Computed values

Formula & Space group & Theory & D$_{calc}$ [g/cc] & Atomisation energy per atom [eV atom⁻¹] \\
\hline
tetragonal KNiO$_{2}$ & I$\bar{4}$2d & r2SCAN meta-GGA & 3.66 & 4.07 \\